DFT results

Formula  Space group  System  Theory  Result
Y₂Cu₃Zn  Cm  -  MACE-MPA-0 (machine-learned potential)  formation energy -0.3 eV per atom
BiN₂F₅  Immm  applied [010]–[100] shear of +2.4%  HSEsol  calculated smallest direct gap 4.588 eV
Pt₄ZnGe₂  P4/mmm  -  PET-OMat-S (machine-learned potential)  lowest optical phonon at the zone centre (negative if imaginary) 24.71 cm⁻¹
InAl5As3Sb3  P3m1  -1.5% biaxial strain in the (11-20) plane, other dimensions held  sX-LDA  calculated smallest direct gap 0.713 eV